{"formula": "amorphous Al2O3 film surface with an areal OH density of 7.2/nm²", "case": "reaction MoOF4 → MoOF3* + F* at a full inhibitor layer of bis(dimethylamino)dimethylsilane (bound by SiMe2(NMe2)2 + H* → SiC4H12N* + C2H7N; 1.8 per nm²), 1.11 nm² cell", "xc": "r2SCAN+rVV10", "remark": "one patch of a glass that a learned potential made; the slab has a lower form", "reacting Mo-O distance at the transition state [angstrom]": 2.02, "reacting F-Al distance at the transition state [angstrom]": 2.53, "reacting Mo-F distance at the transition state [angstrom]": 1.96, "reacting O-Al distance at the transition state [angstrom]": 1.89}